DFT results

We ran HSE06 ΔSCF on r2SCAN+rVV10 geometries on a C atom (in C7H6O; bonded to 3 C) of reacted benzaldehyde (inserted into a surface Si-Si bond) on Si(100)-(2×1) with two Cl atoms per dimer, one at each end (0.85 nm⁻² coverage) (remark: not checked against measurements; other products may be lower) and found that its core-level C 1s binding-energy shift (relative to C bonded to 3 C in gaseous benzaldehyde) is -1.12 eV.